r2SCAN meta-GGA gives N1 O1 V16 (space group No. 65) a mean separation ⟨d⟩ between nitrogen and its 6 closest neighbors of 1.989 angstrom.

r2SCAN meta-GGA gives N2 O3 Sc6 (space group No. 12) a mean separation ⟨d⟩ between nitrogen and its 6 closest neighbors of 2.201 angstrom and a mean separation ⟨d⟩ between oxygen and its 6 closest neighbors of 2.246 angstrom.